Computed values

Task: estimate the r²SCAN+rVV10 result for rhombohedral ThTcBr [R-3m, No. 166].
Answer: exfoliation energy 14.9 meV/Å² and exfoliation energy without the dispersion term 1.8 meV/Å²

Q: What does r²SCAN+D4 give for orthorhombic SmTe3 (samarium tritelluride) [Cmcm, No. 63]?
A: The exfoliation energy is 19.1 meV/Å².

Task: estimate the r²SCAN+D4 result for kawazulite (Bi2Te2Se).
Answer: exfoliation energy 15.2 meV/Å² and exfoliation energy without the dispersion term 4.79 meV/Å²

Task: estimate the optB86b-vdW result for α-germanium(II) sulfide.
Answer: exfoliation energy 36.2 meV/Å²

Q: What does r²SCAN+D4 give for GeAs2 [Pbam]?
A: The exfoliation energy is 18.9 meV/Å², the depth of a free layer's highest filled level below the vacuum's is 5.404 eV, the net moment of a free layer is 0 μB per nm², the calculated excess of a free layer's least direct gap over its band gap is 0.01 eV and the calculated excess of a free layer's band gap over the crystal's is 0.54 eV.

Q: What does r²SCAN+rVV10 give for PrIrCl [P-3m1]?
A: The exfoliation energy is 15.6 meV/Å² and the exfoliation energy without the dispersion term is 1.4 meV/Å².

Task: estimate the r²SCAN+rVV10 result for monoclinic Nb5Se8 [C2/m, No. 12].
Answer: exfoliation energy 27.5 meV/Å² and exfoliation energy without the dispersion term 6.86 meV/Å²

Q: What does r²SCAN+rVV10 give for SrBi2Te4 [R-3m]?
A: The exfoliation energy is 18.2 meV/Å² and the exfoliation energy without the dispersion term is 4.49 meV/Å².